Calculated properties

When Mg4GaPb (space group P4/mmm, #123) is calculated with PET-OMat-S (machine-learned potential), the G_VRH is 19.75 GPa, the polycrystalline Young's modulus (Hill) is 50.73 GPa, the second-order elastic constant C11 is 65.20 GPa, the second-order elastic constant C12 is 22.79 GPa, the second-order elastic constant C13 is 28.42 GPa and the second-order elastic constant C33 is 62.99 GPa.
When the V2Pt3Zn (110) surface (space group P4/mmm, #123) (7.7 Å film) is calculated with GGA-PBEsol, the workfunction is 4.89 eV.
When Fe substituting for Ni in Ti4NiC2 (space group Cmcm) (1 in 6) is calculated with GGA-PBEsol, the density of states within about 0.4 eV of the Fermi energy is 0.594 states/eV per atom.
When Mo3N2 (space group R-3m) is calculated with GGA-PBEsol (remark: without LO-TO splitting), the highest optical phonon frequency at Γ is 601 cm⁻¹.
When a (100) film of Sr6MgAg (about 9 Å thick ({110} on the underlying tetragonal axes), with Zn for the outermost Mg) is calculated with r²SCAN, the workfunction is 2.59 eV.
When a bismuth dopant on a lead site (Bi_Pb) in PbRu2TiO6 (space group R3, #146) (1 in 4) is calculated with WC (remark: doubtful: the smearing may have much effect on the result), the density of states within about 0.4 eV of the Fermi energy is 0.634 states/eV per atom, the spin polarization near the Fermi level is -20.29 %, the net spin magnetization integrated over the cell is 4.497 Bohr magnetons and the max. atomic spin moment ms is 0.529 Bohr magnetons.
When the V3Se4 (010) surface (space group C2/m, #12) (8.3 Å film) is calculated with GGA-PBEsol (remark: not the ground state; doubtful), the average nearest-neighbour interatomic distance is 2.401 Å, the slab thickness between the outermost nuclei is 7.577 Å and the minimum nearest-neighbour distance is 2.340 Å.
We ran MACE-MPA-0 (machine-learned potential) on a neutral tungsten-on-tantalum antisite defect (W_Ta) (site 3 of 3) in Ta5WAl2C4 (space group P-3m1, #164) (48-atom cell, from the pure elements) and found that its formation energy E_f is 1.55 eV.
We ran WC on ordered PbCd0.5Hg0.5Sn2Se4 (space group P2/m, #10) (remark: doubtful: it includes the strain energy of another functional's geometry) and found that its heat of formation is -0.49 eV per atom.
When the VW8 (100) surface (space group I4/mmm, #139) (18.8 Å film) is calculated with r2SCAN+rVV10, the density of states within about 0.2 eV of the Fermi energy is 0.578 states/eV per atom.
We ran GGA-PBEsol on a strontium dopant on a lanthanum site (Sr_La) in LaScB2O6 (space group R-3, #148) (1 in 4) (remark: doubtful: it includes the strain energy of another functional's geometry) and found that its energy of substitution is 3.39 eV.
When Hg substituting for Cd (site 4 of 4) in Cd4Zn4SSe7 (space group Pm) (1 in 8) is calculated with LDA, the theoretical widest DOS gap near the Fermi level EF is 0.423 eV and the theoretical gap between the highest occupied and lowest unoccupied levels is 0.423 eV.
When a nickel dopant on a gold site (Ni_Au) in Zr3Au (space group P4/mmm, #123) (1 in 8) is calculated with WC, the density of states within about 0.4 eV of the Fermi energy is 0.870 states/eV per atom.
We ran GGA-PBEsol on a neutral vacancy on the silver sublattice (V_Ag) (site 1 of 4) in Ag9In2Bi (space group P4/mmm, #123) (24-atom cell) and found that its density of states within about 0.4 eV of the Fermi energy is 0.320 states/eV per atom.
When W substituting for Nb in TiNbCo6 (space group P-6m2) (1 in 6) is calculated with r²SCAN, the length of lattice vector a is 5.074 Å, the c-axis length is 4.085 Å, the average distance from the dopant site to its 12 nearest neighbors is 2.525 Å and the lattice volume change on a per-atom basis is -0.390 %.
We ran GGA-PBEsol on the (10-10) surface of ScInTe2 (space group R-3m) (10.8 Å film) and found that its average nearest-neighbour interatomic distance is 2.871 Å, its slab thickness between the outermost nuclei is 9.932 Å and its minimum nearest-neighbour distance is 2.653 Å.